CdMgS5Zn3 (R3m), +2% [1-100] uniaxial strain, lateral dimensions fixed
functional: MACE-MPA-0 (machine-learned potential)
energy relative to the unstrained cell: 2.557 meV/atom
uniaxial stress, positive in tension: 1.843 GPa

zinc oxide (ZnO), under uniaxial strain of -0.5% in the [1-100] direction
functional: r²SCAN
energy relative to the unstrained cell: 0.109 meV/atom
uniaxial stress, positive in tension: -0.590 GPa

Al2GaN2P (Cm), (100) in-plane biaxial strain of +2.4%, no out-of-plane cell relaxation
functional: r²SCAN
energy relative to the unstrained cell: 16.05 meV/atom
mean in-plane stress, positive in tension: 7.681 GPa

Cd3PbSe3Te (Pmm2), (010) in-plane biaxial strain of -1.5%
functional: r²SCAN+rVV10
energy relative to the unstrained cell: 1.889 meV/atom
mean in-plane stress, positive in tension: -0.603 GPa

ordered Mg0.5Cd0.5O (R3m), (0001) in-plane biaxial strain of +3.6%, no out-of-plane cell relaxation
functional: r²SCAN
energy relative to the unstrained cell: 24.16 meV/atom
mean in-plane stress, positive in tension: 7.396 GPa

Pb2Cd2S3Te (Pm), +4.5% uniaxial strain along [010], other dimensions held
functional: PBEsol
energy relative to the unstrained cell: 9.749 meV/atom
uniaxial stress, positive in tension: 2.308 GPa

magnesium aluminate spinel (Fd-3m), under uniaxial strain of -3% in the [111] direction
functional: r²SCAN
energy relative to the unstrained cell: 10.32 meV/atom
uniaxial stress, positive in tension: -11.37 GPa

As2BiCsZn4 (P4/mmm), under uniaxial strain of +1% in the [001] direction
functional: HISS
energy relative to the unstrained cell: 0.343 meV/atom
uniaxial stress, positive in tension: 0.434 GPa

Mg2S3SeZn2 (Pm), under uniaxial strain of -0.8% in the [010] direction
functional: r²SCAN
energy relative to the unstrained cell: 0.318 meV/atom
uniaxial stress, positive in tension: -0.584 GPa

Hg5SSeTe3 (R3m), under uniaxial strain of -2% in the [0001] direction
functional: SevenNet-l3i5 (machine-learned potential)
energy relative to the unstrained cell: 2.012 meV/atom
uniaxial stress, positive in tension: -0.939 GPa

Sn3Ge5 (Cm), +3% biaxial strain in the (001) plane, other dimensions held
functional: HSE06
energy relative to the unstrained cell: 19.88 meV/atom
mean in-plane stress, positive in tension: 3.636 GPa

In2Al3N5 (R3m), +1% biaxial strain in the (0001) plane
functional: PBEsol
energy relative to the unstrained cell: 2.692 meV/atom
mean in-plane stress, positive in tension: 3.430 GPa

scheelite lutetium niobate, (001) in-plane biaxial strain of -0.5%
functional: PBEsol
energy relative to the unstrained cell: 0.678 meV/atom
mean in-plane stress, positive in tension: -1.857 GPa

BeTe2Zn (P-4m2), under uniaxial strain of -0.75% in the [001] direction
functional: WC
energy relative to the unstrained cell: 0.286 meV/atom
uniaxial stress, positive in tension: -0.424 GPa

Au2LuO6Sc (P2/m), (100) in-plane biaxial strain of +4.5%
functional: LDA
energy relative to the unstrained cell: 53.51 meV/atom
mean in-plane stress, positive in tension: 14.11 GPa

NaAgAl2S4 (I-4), -2% biaxial strain in the (001) plane
functional: r²SCAN+D3(BJ)
energy relative to the unstrained cell: 2.308 meV/atom
mean in-plane stress, positive in tension: -0.870 GPa

dehydroxylated pyrophyllite (Al2O11Si4), under uniaxial strain of +0.75% in the [010] direction
functional: SevenNet-l3i5+D3(BJ) (machine-learned potential)
energy relative to the unstrained cell: 0.354 meV/atom
uniaxial stress, positive in tension: 1.159 GPa

Cd2Mg4Se5Te (P1), under uniaxial strain of -1% in the [001] direction
functional: MACE-MPA-0 (machine-learned potential)
energy relative to the unstrained cell: 0.401 meV/atom
uniaxial stress, positive in tension: -0.435 GPa

AlAs3Bi3In5 (P3m1), under uniaxial strain of -3% in the [11-20] direction
functional: PET-OMat-S+D3(BJ) (machine-learned potential)
energy relative to the unstrained cell: 4.381 meV/atom
uniaxial stress, positive in tension: -1.407 GPa

C3Ca3Se (Cmmm), under uniaxial strain of +1% in the [010] direction
functional: PBEsol+D4
energy relative to the unstrained cell: 1.018 meV/atom
uniaxial stress, positive in tension: 1.601 GPa

PtSiTi (F-43m), (001) in-plane biaxial strain of -0.5%
functional: r²SCAN
energy relative to the unstrained cell: 0.653 meV/atom
mean in-plane stress, positive in tension: -1.147 GPa

C (Fd-3m), +2.4% uniaxial strain along [111], other dimensions held
functional: LDA
energy relative to the unstrained cell: 11.58 meV/atom
uniaxial stress, positive in tension: 27.82 GPa

AuGeSc (P63mc), under uniaxial strain of +1% in the [11-20] direction
functional: MACE-MPA-0 (machine-learned potential)
energy relative to the unstrained cell: 0.562 meV/atom
uniaxial stress, positive in tension: 0.962 GPa

strontium hafnate (SrHfO3) (Cmcm), (010) in-plane biaxial strain of +1.5%
functional: PBEsol
energy relative to the unstrained cell: 5.417 meV/atom
mean in-plane stress, positive in tension: 4.322 GPa